compound & symmetry & system & theory & result & experiment \\
\hline
ordered Mg$_{0.25}$Hg$_{0.75}$S & R3m, no. 160 & +2% uniaxial strain along [1-100], other dimensions held & TM & strain energy 2.365 meV per atom; σ$_{uniaxial}$ (tensile > 0) 1.547 GPa & - \\
antimonselite (Sb$_2$Se$_3$) & - & +3% shear strain between [001] and [010] & HSE06+D3 & computed E$_{gap}$ 1.44 eV & unstrained Sb2Se3 (orthorhombic, Pnma): band gap 1.2 eV (0 K, approximate) \\
C2H6Cl5TaTe & Cmc21 & +5.4% shear strain between [010] and [001] & HSE06+D3 & computed minimum direct band gap 2.801 eV; strain energy 0.805 meV per atom; shear stress 0.263 GPa & - \\
Sc3SnC2 & P63/mmc & - & PBEsol & atomic volume 16.2 Å³ per atom & - \\
Ca$_2$Ga$_4$Li$_3$Ni & P$\bar{4}$m2, no. 115 & - & r²SCAN+rVV10 & computed E$_{gap}$ 0.00 eV & - \\
O$_2$PdRb$_2$ & Immm, no. 71 & - & MACE-MPA-0 (machine-learned potential) & lowest Γ-point phonon frequency excluding acoustic modes (imaginary reported as negative) 53.39 cm-1 & - \\
Nb$_{15}$V & Cmmm, no. 65 & - & r2SCAN & largest V–ligand distance in the first coordination shell 2.841 Å & - \\
MgCdSn4O6 & Pm & +2% biaxial strain in the (001) plane, other dimensions held & r²SCAN+D3(BJ) & average nearest-neighbor distance 2.095 Å; minimum distance from Mg to its nearest neighbors 1.944 Å; largest Mg–ligand distance in the first coordination shell 2.058 Å & - \\
Co$_3$Ni$_2$Pd & P2/m, no. 10 & - & PET-OMat-S (machine-learned potential) & bulk modulus 180 GPa & - \\
HgMgPd$_2$Sr & I$\bar{4}$m2, no. 119 & - & HSE06 & atomic volume 22.6 Å³ per atom & - \\
C$_2$Hf$_3$NbSi$_2$ & P3m1, no. 156 & +1.5% uniaxial strain along [1-100] & PBEsol & atomic volume 14.9 Å³ per atom & - \\
Pd$_3$Pt$_3$Y$_2$ & Pmmm, no. 47 & +3% biaxial strain in the (001) plane & TPSS & near-Fermi-level density of states (DOS, window half-width ≈ 0.2 eV) 0.698 states/eV per atom & - \\